First-principles data

DFT-r2SCAN run on K6 O1 Te2 (space group Fm-3m) finished: computed band gap = 1.8 eV
TASK run on Ga5 In1 P1 Sb5 (space group Pmm2) finished: computed band gap = 0.6 eV
HSE12s run on Cu1 Mn3 N1 (space group P-4m2) finished: computed band gap = 0.0 eV
SOGGA11-X run on Cs3 P1 S4 (space group I-43m) finished: computed band gap = 5.3 eV
MS-PBEl run on Au1 Pd1 Zn1 (space group I4mm), (001)-plane biaxial strain: +2.25%, cell clamped out of plane finished: computed band gap = 0.0 eV
DFT-HSE06 run on Ac2Lu2TeS5 (space group Amm2) finished: computed band gap = 0.9 eV
DFT-HSE06 run on RbPCl3F (space group P1) finished: computed band gap = 5.0 eV
DFT-HSE06 run on Cs2NaLiSe2 (space group P-4m2) finished: computed band gap = 3.2 eV
HSE06+D3(BJ) run on O2 Ti1 (space group R3m), with the lattice vectors of MoO₂ finished: computed band gap = 2.3 eV; vs expt.: unstrained O2 Ti1 (phase not stated): band gap 3.0 eV (298 K)
M11 run on ordered Ge₀.₅Si₀.₅C (space group P-6m2), under uniaxial strain of -0.5% in the [11-20] direction finished: computed band gap = 6.5 eV
DFT-HSE06 run on Mg3CdZn2Se6 (space group P3m1) finished: computed band gap = 2.2 eV
DFT-HSE06 run on Ag1 N1 Pd1 Sr2 (space group P4/mmm) finished: computed band gap = 0.0 eV
DFT (LDA) run on Al1 B2 N3 (space group Cm), -3% strain along [100], no Poisson relaxation finished: computed band gap = 2.6 eV
HISS run on Ba1 F6 Fr2 Sr1 (space group Fm-3m), (111)-plane biaxial strain: +2%, cell clamped out of plane finished: computed band gap = 8.3 eV
rVV10 run on S1 Te1 W1 (space group P3m1) finished: computed band gap = 0.0 eV
SCAN run on Hf2CS (space group R3m) finished: computed band gap = 0.0 eV
TASK run on Pt2P3N (space group P21), -1.5% uniaxial strain along [010] finished: computed band gap = 0.4 eV
HISS run on Ag2NbAsO6 (space group P-1) finished: computed band gap = 4.2 eV
BEEF-vdW run on NaGaTe2 (space group P-3m1) finished: computed band gap = 0.0 eV
DFT-HSE06 run on Al3 Cd1 Ga1 O8 Zn1 (space group P-1) finished: computed band gap = 3.9 eV
DFT-r2SCAN run on ordered LaIn₀.₅Ga₀.₅ (space group P4/mmm) finished: computed band gap = 0.0 eV
DFT-HSE06 run on Be1 Mg3 N2 O1 (space group P4/mmm) finished: computed band gap = 2.3 eV
DFT-HSE06 run on Ba1 Sb2 Sr2 (space group P-3m1) finished: computed band gap = 0.9 eV
DFT-HSE06 run on Ni2 Sc1 Zr1 (space group Amm2) finished: computed band gap = 0.0 eV
DFT-HSE06 run on ZrIrCoAl (space group F-43m), +2.4% biaxial strain in the (001) plane finished: computed band gap = 0.0 eV
DFT-HSE06 run on Ga1 Mn2 W1 (space group Fm-3m) finished: computed band gap = 0.0 eV
r2SCAN+D4 run on Be1 Cd1 Se2 (space group P-4m2) finished: computed band gap = 2.1 eV
DFT-PBEsol run on As2 Cd1 P2 Sn2 Zn1 (space group C2), under uniaxial strain of +3% in the [001] direction finished: computed band gap = 0.0 eV
DFT-HSE06 run on ordered Ga₀.₇₅Al₀.₂₅N (space group I-42m), under uniaxial strain of -4.5% in the [001] direction finished: computed band gap = 3.6 eV; vs expt.: Ga0.75Al0.25N (alloy): optical gap 4.2 eV (film, nanostructure, 10 K, approximate absorption edge, waveguide layer in GaN quantum dot heterostructure, photoluminescence excitation)
M06 run on Bi1 Li1 O1 Se1 (space group P4/nmm) finished: computed band gap = 2.9 eV
GW (G0W0 from r2SCAN) run on B1 C4 Cu1 N4 (space group P-43m), (001)-plane biaxial strain: -2.4%, cell clamped out of plane finished: computed band gap = 5.2 eV
r2SCAN+SOC run on Ni1 P1 Se3 (space group C2/m), (001) biaxial strain, ε = +3.6% (remark: not the ground state) finished: computed band gap = 0.5 eV; vs expt.: unstrained Ni1 P1 Se3 (C2/m): optical gap 1.2 eV